crystal; symmetry; system; method; remark; result
Co₃IrSi₂; Pmc2₁, #26; neutral Si(Co) center (next to 4 Co, 4 Ir and 5 Si), 24-atom host supercell, chemical potentials taken from the elemental phases; r²SCAN+rVV10; doubtful: it includes the strain energy of another functional's geometry; defect formation energy 0.4 eV
PdNb; P4/mmm, #123; (110) face, 5.9 Å thick film; PET-MAD-S 1.6 (machine-learned potential); -; surface energy γ 2.6 J/m^2
Cu₅Ni₂Co₃; P3m1, #156; Fe(Cu) center (site 1 of 5), 20% Fe-doped; HSEsol; -; "average DOS within approximately ±0.4 eV of the Fermi level 0.425 states/eV per atom; spin polarization near the Fermi level -47.37 %; net μ_spin per cell 10.14 μB; highest spin magnetic moment among all atomic sites 3.149 μB"
Na₃H₂I; -; (100) slab, roughly 9 angstroms thick, using the ordered phase's crystallographic axes, outermost sodium atoms replaced by potassium; HSE; -; electron affinity (EA) 0.7 eV
Mo₂W₂STe₇; P1, #1; Bi(Te) center (site 6 of 7), 1 out of 14; MGGAC; doubtful: the moment doesn't fit the electron count, so bands are partly filled on this k-mesh; "net μ_spin per cell 0.770 μB; highest spin magnetic moment among all atomic sites 0.172 μB"
CaAgF4; C2/c; neutral Ag vacancy, 24-atom cell, from the pure elements; GGA-PBEsol; -; defect formation energy 1.7 eV
Y2TeS; R3m; -; OFR2; doubtful: the average over energy may be far from the value at the Fermi level itself, and can even change the other way; average DOS within approximately ±0.4 eV of the Fermi level 0.321 states/eV per atom
FeVTa₂; P4/mmm, #123; -; GGA-PBEsol; -; "lattice parameter a 3.063 angstrom; unit-cell edge length c 6.174 angstrom; density ρ 13.43 g/cm3; average nearest-neighbor distance 2.650 angstrom; closest atom–atom distance 2.641 angstrom"
Zn₃MgSeTe₃; Cm, #8; (010) face, 6.4 Å thick film; BEEF-vdW; doubtful: it includes the strain energy of another functional's geometry; surface energy γ 0.3 J/m^2
GaPtSc; P6̄2m, #189; W(Sc) center, 16.7% W-doped; MS0; -; average DOS within approximately ±0.4 eV of the Fermi level 0.474 states/eV per atom
NbW3Rh4Ni8; I4/mmm; -; MACE-MPA-0 (machine-learned potential); -; B0 254 GPa
OsBaF₆; R3̄m, #166; Ca(Ba) center, 1 out of 4; HSE; doubtful: it includes the strain energy of another functional's geometry; substitution energy E_sub 1.4 eV